Simulation summary

We ran ωB97X-D3(BJ) on the gas-phase protolysis Ru(MeCp)2 + HCOOH → Ru(HCOO)(MeCp) + MeCpH (MeCpH: 1-methylcyclopentadiene) and found that its distance between the newly bonded Ru and O atoms in the first product is 2.17 Å, its Mayer bond order of the first product's new ruthenium–oxygen bond is 0.78, its Hirshfeld charge q(Ru) in the first product is 0.37 e, its r(H–C) for the bond formed in the second product is 1.11 Å and its Mayer bond order between the newly bonded H and C atoms in the second product is 0.92.